Calculated properties

Compound & Space group & Theory & Real part of the dielectric function at 633 nm & ε″(633 nm) \\
\hline
La$_{3}$Pd$_{12}$Ga & #123 & r2SCAN & 12 & 20 \\
Sc$_{4}$InC$_{2}$Bi & #187 & r2SCAN & 0.14 & 14 \\